DFT results

Q: What does rev-vdW-DF2 give for Sn5S4Se6 in P-3m1?
A: The enthalpy of formation is -0.4 eV atom⁻¹.